{"compound": "triclinic GaAl8Si", "space_group": "P1, triclinic", "method": "PBEsol", "energy of formation [eV/atom]": 0.03}
{"compound": "rhombohedral Be3HgS3Te", "space_group": "R3m, rhombohedral", "method": "PBEsol", "energy of formation [eV/atom]": -0.69}
{"compound": "cubic NbPbSrNaO6", "space_group": "F-43m, cubic", "method": "HSE06", "energy of formation [eV/atom]": -2.15}
{"compound": "trigonal LaAg2NaP2", "space_group": "P-3m1, trigonal", "method": "PBEsol", "energy of formation [eV/atom]": -0.66}